DFT results

Ti2GaN (P63/mmc)
functional: r²SCAN
cell length a: 3.001 angstrom
lattice constant c: 13.27 angstrom
experiment: a = 3.003 Å (hexagonal)

Rb2Hg2SnI4 (I4/mmm)
functional: HSE06
cell length a: 9.056 angstrom
lattice constant c: 9.219 angstrom
density: 5.265 g/cc
average nearest-neighbour interatomic distance: 3.270 angstrom
shortest interatomic distance: 3.015 angstrom

ramsdellite titanium dioxide, substitutional yttrium on the titanium site (Y_Ti), 1 of 8 replaced
functional: HSE06
cell length a: 9.767 angstrom
cell length b: 3.045 angstrom
lattice constant c: 4.945 angstrom
average bond length at the dopant site (6 nearest neighbors): 2.213 angstrom
change in cell volume per atom: 7.918 %

Ru4Rh3Ni (P-6m2)
functional: PBEsol
cell length a: 2.682 angstrom
lattice constant c: 16.83 angstrom

tantalum (Im-3m), substitutional nickel impurity (Ni_Ta), 1 of 32 replaced
functional: r²SCAN
cell length a: 3.291 angstrom
average bond length at the dopant site (8 nearest neighbors): 2.804 angstrom
change in cell volume per atom: -1.232 %

Ba3ScTa2O9 (P-3m1)
functional: r²SCAN
cell length a: 5.814 angstrom
lattice constant c: 7.124 angstrom

rock-salt HfC (Fm-3m), Ga substituting for Hf, 1 in 16
functional: r²SCAN
cell length a: 4.633 angstrom
average bond length at the dopant site (6 nearest neighbors): 2.336 angstrom
change in cell volume per atom: -0.498 %

Ti2Si (P-62m)
functional: r²SCAN
cell length a: 6.860 angstrom
lattice constant c: 3.459 angstrom
density: 4.376 g/cc
average nearest-neighbour interatomic distance: 2.579 angstrom
shortest interatomic distance: 2.477 angstrom